Simulation summary

1. K2AgAuS2(010) (No. 12), film thickness 12.6 Å: HSE06 hybrid DFT CBM depth below vacuum 2.19 eV
2. MgLa2O4(110) (No. 64), film thickness 10.0 Å: v2-sregTM CBM depth below vacuum 1.58 eV
3. K5AuCl4(100) (No. 12), film thickness 12.9 Å: HSE06 hybrid DFT CBM depth below vacuum 0.89 eV
4. ullmannite-type IrSbSe(001) (No. 198), film thickness 6.2 Å: HSE12 CBM depth below vacuum 4.22 eV